cubic diamond (C), iron interstitial defect, q = +2, without phonon-carrier scattering / HSE06 (partly with r2SCAN force constants) + T-matrix and Boltzmann transport (remark: the same calculation in r2SCAN missed its lab check on dopants that give free carriers; from a small supercell, whose images affect the defect strongly) / defect density threshold for 10% suppression of κ$_{ph}$ at T = 300 K: 6.9e+17 cm⁻³ / defect density threshold for 50% suppression of κ$_{ph}$ at T = 300 K: 8.9e+18 cm⁻³
a-GaZnO (Ga:Zn = 1:5), O atom (bonded to 1 Ga and 3 Zn at 1.88 to 2.34 Å), pristine structure from quench run 4 / r2SCAN with semicore states (remark: such values missed their lab check; a learned potential made the glass; the sign means little, as η is near 1) / ¹⁷O NMR quadrupolar coupling parameter C_Q: 3.28 MHz
a-GaZnO (Ga:Zn = 5:1), O atom (neighbours Ga at 1.82 Å (which has 3 O), Ga at 1.82 Å (4 O), Zn at 2.17 Å (4 O); 2.9 Å from the defect) at an O vacancy with one H 2.3 Å away (charge 0; as H on metal; the missing O was bonded to 3 Ga; the metals nearest to the vacant site are Ga at 1.8 Å, Ga at 2.0 Å, Ga at 2.2 Å, Ga at 3.1 Å and Zn at 3.4 Å) / HSE06 on r2SCAN geometries (remark: a learned potential made the glass; this form is never the stable one in HSE06) / local s spin magnetization inside the PAW sphere: 0.004 electrons / p-orbital spin population in the atom's PAW sphere: 0.054 electrons
HfO$_{2}$:(Sr,Nb) in the polar Pca2₁ phase, on 6.25% and 12.5% of cation sites respectively, zero external stress, random alloy modelled by one Hf$_{26}$Nb$_{4}$Sr$_{2}$O$_{64}$ SQS / DFT-PBEsol (remark: not checked against measurements) / one third of the trace of the optical dielectric tensor: 5.33
one Re atom on suspended single-layer h-BN with a 21.8° tilt GB made of 5-7 rings, N-N bonded, landing site for approach from below / r2SCAN+rVV10 (remark: this method missed its lab check) / z (mid-plane of the sheet = 0): -2.26 Å
Si3Ge (P-4m2) with Te on 0.521% of the Si sites (1.9×10²⁰ cm⁻³), ordered alloy, periodic array of neutral dopants, site beside 2 Si and 2 Ge, at the undoped r2SCAN lattice, site symmetry mm2, no spin-orbit coupling / TASK on r2SCAN geometries (remark: not checked against measurements; another form is close in energy, and other methods may prefer it; its carriers are neither clearly free nor bound) / net magnetisation per impurity atom: 0.70 μ_B / magnetic moment of the tellurium atom: 0.02 μ_B / local magnetic moment on the neighbors of Te: 0.18 μ_B
single Re atom on bare low-quartz SiO$_{2}$(0001) whose surface is closed by siloxane bridges / rev-vdW-DF2 (remark: the same calculation in r2SCAN+rVV10 missed its lab check on metal adatoms; the adatom is metastable, as it's lower once it enters or rearranges the surface) / E$_{ad}$, free-atom reference (negative for exothermic adsorption): -0.144 eV
the reaction CH3OH* → CH3* + OH* on Ir(111) precovered with 1.9 acac per nm², 1.61 nm² cell, acac: acetylacetonate / harmonic transition-state theory on rev-vdW-DF2 (remark: this method missed its lab check on clean surfaces' barriers; the barrier may be too high, as the path starts above the reactants' lowest state; only an estimate, as no saddle converged) / log10 k$_{fwd}$ (s⁻¹) at 200 °C: -7.4 / log10 k$_{fwd}$ (s⁻¹) at 300 °C: -3.7 / log10 k$_{fwd}$ (s⁻¹) at 400 °C: -1.1 / lg(k$_{rev}$/s⁻¹) at 300 °C, site-normalised, unit coverages: -6.3 / base-10 logarithm of the reaction probability per incident gas molecule at 300 °C, if not blocked by the layer: -14.3
zinc-blende GeSi, tin on the silicon site, modeled as ordered, uncharged defect / PBEsol (partly with r2SCAN force constants) + T-matrix (remark: not checked against measurements; the real, disordered material conducts heat much less well) / lowest frequency of resonant phonon scattering, identified from phase shifts, sharp or broad: 2.0 THz
CH$_{2}$NHC adsorbed on CoSi$_{2}$(110) exposing both Co and Si atoms / rev-vdW-DF2 / q$_{Bader}$(ads): -1.24 e / adsorption-induced work function change at a coverage of one adsorbate per 1.21 nm²: -0.49 eV / highest harmonic vibrational frequency of the adsorbate: 3336 1/cm
formation of [Cu(C$_{5}$H$_{10}$NO$_{2}$S)(H$_{2}$O)$_{3}$]⁺ from [Cu(H$_{2}$O)$_{6}$]²⁺ and C$_{5}$H$_{10}$NO$_{2}$S⁻ with release of 3 H$_{2}$O in aqueous solution, ligand, in any protonation state: L-methioninate / r2SCAN-D4/SMD//B3LYP-D4 with 12 explicit outer waters (remark: the same calculation in ωB97M-V/SMD missed its lab check; the method's mean absolute error on like measurements is 2.9 log units) / log10 of the stability constant at 25 °C: 12.4
4H-SiC in P6$_{3}$mc, No. 186, cadmium on the silicon site, 4H polytype, charge 0, spin 1, on the hexagonal site of Si, about Cs symmetry, nucleus: Si with 4 C at 1.83 to 1.90 Å, 1.83 Å from the atom with the most spin, mean of 2 alike / hybrid DFT (HSE06) (remark: the isotropic part lacks core polarization) / ²⁹Si A-tensor principal component of least magnitude: 11.1 MHz / median-magnitude eigenvalue of A(²⁹Si): 11.1 MHz / largest-magnitude principal value of the ²⁹Si hyperfine tensor: 11.5 MHz
bare, unpassivated ($\bar{1}$11) surface of the monoclinic polymorph of HfO$_{2}$, surface Hf atom (bonded to 6 O, and to O of the adsorbate; 1.4 Å below the adsorbate-free surface's top heavy atom; one of 3 alike) beside intact adsorbed dicobalt hexacarbonyl tert-butylacetylene, areal coverage of 0.76 per square nanometer / PBEsol ΔSCF on r2SCAN+rVV10 geometries (remark: its lab check passed, but had no case like this; its calibration, in a metal, may not carry over; at best metastable, as a reacted form is lower; less sure, as electrons probably drifted into a level that the hole pulls down; less sure for a transition metal in a compound) / Hf 4f7/2 core-level binding energy (CLBE, from the surface's pre-adsorption vacuum level, aligned to one measured peak): 21.33 eV
a-GaZnO (Ga:Zn = 1:1), Ga atom (bonded to 5 O; 2.27 Å from the defect) at interstitial H (charge +1; as a hydroxyl; nearest metals Zn at 2.2 Å, Ga at 2.3 Å, Zn at 2.4 Å, Zn at 2.6 Å and Ga at 2.6 Å) / HSE06 on r2SCAN geometries (remark: such values missed their lab check; a learned potential made the glass) / C_Q (e²qQ/h) of ⁷¹Ga: -10.7 MHz
rutile TiO$_{2}$ in P4$_{2}$/mnm, No. 136, ruthenium on the titanium site, charge 0, spin 1, about D2h symmetry, nucleus: Ti with 6 O at 1.91 to 1.99 Å, 3.59 Å from the atom with the most spin, mean of 4 alike / hybrid DFT (HSE06) (remark: hardly checked against measurements for such a metal) / isotropic part of the ⁴⁷Ti hyperfine tensor: -0.44 MHz / axial component of the ⁴⁷Ti hyperfine tensor, (A∥ − a$_{iso}$)/2: -0.26 MHz
a-Ga$_{2}$O$_{3}$, Ga atom (bonded to 5 O; 3.61 Å from the defect) at an O vacancy with one H 3.0 Å away (charge -1; as H on metal; the missing O was bonded to 3 Ga; the metals nearest to the vacant site are Ga at 1.0 Å, Ga at 1.8 Å, Ga at 2.5 Å, Ga at 3.0 Å and Ga at 3.2 Å) / LAK on r2SCAN geometries (remark: such values missed their lab check; a learned potential made the glass; metals trap two of the electrons; includes a lasting rearrangement of the glass) / C_Q (e²qQ/h) of ⁷¹Ga: -19.0 MHz
La-doped antipolar orthorhombic Pbca ZrO$_{2}$ with 6.25% La on the cation sites and 1.56% charge-compensating O vacancies on the O sites, epitaxial constraint: polar phase (111), biaxial strain +3%, orientation of lowest energy for this phase, 1 SQS, Zr$_{30}$La$_{2}$O$_{63}$ / DFT (LDA) (remark: not checked against measurements) / total energy referenced to the monoclinic film: 25.4 meV per formula unit
reaction ZrCpCl3* + H* → ZrCpCl2* + HCl* on Si-terminated ZrSi2(021) (axes c < a < b) / r2SCAN+rVV10//rev-vdW-DF2 (remark: this method puts whole depositions too far uphill) / reaction energy E$_{rxn}$, non-interacting separate adsorbates: 1.06 eV
amorphous In2O3, In atom (bonded to 5 O; 3.64 Å from the defect) at interstitial H (charge -1; as a hydroxyl; nearest metals In at 2.5 Å, In at 2.6 Å, In at 2.7 Å, In at 2.8 Å and In at 2.9 Å) / HSE06 on r2SCAN geometries (remark: such values missed their lab check, which had only other elements; a learned potential made the glass; it may ionize in a larger cell; metals trap two of the electrons, and in HSE06 such forms are almost never as stable as charge +1; includes a lasting rearrangement of the glass; the sign means little, as η is near 1) / ¹¹⁵In nuclear quadrupole coupling constant (C_Q): -200 MHz
a-Al$_{2}$O$_{3}$ on a-SiO$_{2}$, O atom (bonded to 1 H at 1.02 Å, 1 Si at 1.75 Å and 1 Al at 1.85 Å; bonded to the added H; 0.5 Å into the amorphous SiO2 from the interface) at interstitial H (charge +1; 0.1 Å into the amorphous Al2O3 from the interface) in a stack / PBEsol ΔSCF on HSE06 geometries (remark: atoms' shifts narrowly missed their lab check; one small model of the interface; includes a wider rearrangement of the stack; includes this model's interface dipole) / E$_{B}$ − ⟨E$_{B}$⟩ for O 1s (average taken inside the amorphous Al$_{2}$O$_{3}$ without the defect): 2.44 eV / initial-state (IS) core-level shift ΔE$_{IS}$ of O 1s, with the mean binding energy inside the defect-free amorphous Al$_{2}$O$_{3}$ taken as zero: 2.03 eV / screening contribution to the O 1s binding-energy shift with respect to the average inside the a-Al$_{2}$O$_{3}$ without the defect: 0.41 eV
gas-phase dissociation MoF5(hmds)⁻ → MoF4(hmds)⁻ + F, hmds: bis(trimethylsilyl)amido / ωB97M-V//ωB97X-D3(BJ) (remark: not checked against measurements) / ΔE$_{diss}$(0 K): 4.10 eV
polar o-phase (Pca21) Hf$_{0.5}$Zr$_{0.5}$O$_{2}$ (111) film with 6 layers of metal ions and vacuum on both sides, polar axis c, Hf and Zr in alternate planes, with 1 × (OH⁻ added on the positive face and H⁺ added on the negative face), doped with 1 Sr for Hf and 1 O vacancy per 45 Å² cell, dopants in the outermost cation layer at the polarization's positive face / r2SCAN on r2SCAN+rVV10 geometries (remark: not checked against measurements; includes a lasting rearrangement of the host; sensitive to the arrangement of H) / dopant-induced shift in the vacuum-level step ΔE$_{vac}$ (P+ surface minus P− surface): -0.95 eV
Nb$_{2}$N in P$\bar{3}$1m, No. 162, vacancy-assisted cadmium migration, substitutional on the Nb site, paired with V_Nb / PBEsol on r2SCAN geometries (remark: not checked against measurements) / vacancy–solute binding energy, positive for attraction: 0.36 eV
zinc-blende-type ZnS alloyed with Ca at a cation fraction of 16.7%, zero external stress, random alloy modelled by one Zn$_{40}$Ca$_{8}$S$_{48}$ SQS / r2SCAN+rVV10 (remark: not checked against measurements) / a-axis lattice constant: 5.502 Å